Simulation summary

Within ωB97X-D3(BJ), gaseous SiF4(NMe3)⁺ (doublet, in loosely held pieces, cation of: tetrafluoro(trimethylamine)silicon) is found to have a zero-point energy of 3.616 eV. An O atom (bonded to 2 H, and to Ru of the surface) of intact adsorbed H2O on Ru(0001) slab with an ordered (2×2) overlayer of O adatoms in threefold hcp positions (¼ monolayer) (adsorbate coverage of 0.99 per nm²) was studied in RPBE ΔSCF on r²SCAN+rVV10 geometries, where its core-level O 1s binding energy (from the Fermi level, calibrated to one measured line) equals 533.60 eV. Within r²SCAN on r²SCAN+rVV10 geometries, a free-standing (001) film of 10 cation layers cut from rutile (P42/mnm) TiO2 (2×2 cell, with 12 H2O taken up on each face per 84 Å² cell) (remark: not checked against measurements; some molecules are loosely bound and turn easily; sensitive to the arrangement of H) is found to have a magnitude of the difference between its faces' vacuum levels of 0.03 eV. An O atom (bonded to 4 In at 2.10 to 2.28 Å) in In-Ga-Zn oxide (amorphous, 2:1:1 metal atomic ratio) (melt-quench model no. 4, without defects) was studied in r2SCAN (remark: such values missed their lab check; a learned potential made the glass), where its quadrupole coupling C_Q of ¹⁷O equals 3.72 MHz and its field-gradient asymmetry η equals 0.33.